Calculated properties

Formula & Symmetry & Case & experimental value & Functional & Result \\
\hline
CoGa$_2$Mg & Cmcm & - & - & r²SCAN & density 6.09 g/cm³; energy above competing phases 74 meV/atom; cohesive energy 3.17 eV/atom; states at Fermi level 0.52 per eV per atom \\
AgF$_7$V & P-1 & - & - & r²SCAN+U & density 3.59 g/cm³ \\
KNiCoF6 & Cccm & - & - & r²SCAN+U & density 3.73 g/cm³; energy above competing phases 37 meV/atom \\
Cl$_5$FeIrSe & P-1 & - & - & r²SCAN+U+rVV10 & density 4.41 g/cm³; energy above competing phases 53 meV/atom \\
CuF$_6$Ni & R-3 & - & - & PBE & density 4.16 g/cm³; energy above competing phases -26 meV/atom; cohesive energy 3.39 eV/atom; states at Fermi level 0.43 per eV per atom \\
B$_2$Rh$_5$Sc$_3$ & P4/mbm & - & - & PBE & density 7.95 g/cm³; energy above competing phases -42 meV/atom; cohesive energy 6.23 eV/atom; states at Fermi level 0.38 per eV per atom \\
ClH$_4$N & R3m & - & ClH4N (sal ammoniac, α): density 1.53 g/cm³; ClH4N (solid, Pm-3m): cohesive energy 3.075 eV per atom (standard enthalpy of atomization) & PBE & density 1.15 g/cm³; cohesive energy 3.25 eV/atom \\
Th3N4 & R-3m & - & density 10.54 g/cm³ (Al4C3 type, 298 K, X-ray density, X-ray powder diffraction) & r²SCAN+rVV10 & density 10.60 g/cm³; energy above competing phases -227 meV/atom; cohesive energy 7.36 eV/atom \\
CoFe$_4$IrNi$_2$ & P4/mmm & - & - & r²SCAN & density 10.25 g/cm³; energy above competing phases 80 meV/atom; cohesive energy 5.07 eV/atom; states at Fermi level 0.69 per eV per atom \\
KTaS3 & P63mc & - & - & r²SCAN+rVV10 & density 4.24 g/cm³; energy above competing phases 20 meV/atom; cohesive energy 4.97 eV/atom \\
Br$_2$Cl$_3$PtRb$_2$ & I4/mmm & - & - & r²SCAN+rVV10 & density 4.22 g/cm³; energy above competing phases 42 meV/atom; cohesive energy 3.25 eV/atom; states at Fermi level 0.04 per eV per atom \\
AlB$_2$O$_6$Y & R-3 & - & - & PBE & density 3.88 g/cm³; energy above competing phases 17 meV/atom; cohesive energy 6.78 eV/atom \\
BeNNa & P4$_2$/mmc & - & - & r²SCAN+rVV10 & density 2.11 g/cm³; energy above competing phases 291 meV/atom; cohesive energy 3.75 eV/atom \\
Bi$_2$CaO$_4$Xe & P4/mmm & - & - & r²SCAN+rVV10 & density 6.48 g/cm³; cohesive energy 3.98 eV/atom \\
Ag$_2$Au$_5$Rb$_3$ & Cmmm & - & - & r²SCAN & density 8.67 g/cm³; cohesive energy 2.76 eV/atom; states at Fermi level 0.19 per eV per atom \\
Br$_3$P & Pnma & - & density 3.47 g/cm³ (from unit cell) & r²SCAN+D4 & density 3.42 g/cm³; energy above competing phases -55 meV/atom \\
F$_{11}$K$_4$Mn$_3$ & Pm & - & - & r²SCAN+U & density 3.07 g/cm³; energy above competing phases 45 meV/atom \\
GdPtSb & P6$_3$mc & - & - & r²SCAN & density 11.46 g/cm³; energy above competing phases 90 meV/atom; cohesive energy 5.29 eV/atom; states at Fermi level 0.10 per eV per atom \\
Gd2Rh6B & P4/mmm & - & - & r²SCAN & density 11.25 g/cm³; energy above competing phases 64 meV/atom; cohesive energy 5.85 eV/atom; states at Fermi level 0.81 per eV per atom \\
HNaO & Cmcm & - & density 2.03 g/cm³, cohesive energy 999.75 kJ/mol (298 K) & r²SCAN+rVV10 & density 2.39 g/cm³; energy above competing phases -114 meV/atom; cohesive energy 3.58 eV/atom \\
HfNbSe$_4$ & R3m & - & - & r²SCAN+rVV10 & density 6.84 g/cm³; energy above competing phases 39 meV/atom; cohesive energy 5.28 eV/atom; states at Fermi level 0.27 per eV per atom \\
C$_6$CdCu$_3$KN$_6$ & R3 & - & - & r²SCAN & density 2.43 g/cm³; energy above competing phases 293 meV/atom; cohesive energy 4.98 eV/atom \\
CdCrO$_4$ & Cmcm & - & density 4.5 g/cm³ (orthorhombic, 298 K) & PBE & density 4.19 g/cm³; energy above competing phases -162 meV/atom; cohesive energy 4.50 eV/atom \\
Cl$_2$NiO$_8$ & R-3 & - & - & r²SCAN+rVV10 & density 3.16 g/cm³; energy above competing phases 164 meV/atom; cohesive energy 2.95 eV/atom \\
K$_3$NbO$_6$ & P-42m & - & - & r²SCAN & density 2.98 g/cm³; cohesive energy 4.46 eV/atom \\
Ac3O3I2Cl & P21/m & no spin & - & r²SCAN+rVV10 & density 7.28 g/cm³; cohesive energy 5.94 eV/atom \\
Br$_3$LiPb & Pnma & - & - & r²SCAN+rVV10 & density 5.71 g/cm³; energy above competing phases 24 meV/atom; cohesive energy 3.14 eV/atom \\
CuZnP2O7 & C2 & - & - & r²SCAN & density 4.22 g/cm³; energy above competing phases 15 meV/atom; cohesive energy 4.90 eV/atom \\
PPd$_6$Si$_2$ & P-6 & - & - & r²SCAN & density 9.42 g/cm³; cohesive energy 4.78 eV/atom; states at Fermi level 0.18 per eV per atom \\
hexagonal perovskite NiBaO3 & - & - & - & r²SCAN & density 6.13 g/cm³; cohesive energy 5.00 eV/atom \\
CdMgSn & F-43m & - & - & r²SCAN & density 5.43 g/cm³; energy above competing phases 29 meV/atom; cohesive energy 2.11 eV/atom; states at Fermi level 0.15 per eV per atom \\
Cl$_2$CuO$_2$Pb$_2$ & I4/mmm & - & - & r²SCAN+rVV10 & density 7.70 g/cm³; energy above competing phases 29 meV/atom; cohesive energy 3.89 eV/atom \\